According to DFT (r2SCAN), Cu16Fe8SbSi7Se32 in C2, no. 5 (remark: the magnetic order is undecided) has a largest atomic moment of 3.29 μB, a magnetisation of 0.01 T and a lead of parallel spins over the best other order of -21 meV per magnetic atom.
According to DFT (PBEsol), Ti2CoNi in P4/mmm, no. 123 has a largest atomic moment of 0.71 μB, a magnetisation of 0.00 T, a size of the spin polarisation at Fermi level of 0.00 % and a lead of parallel spins over the best other order of -6 meV per magnetic atom.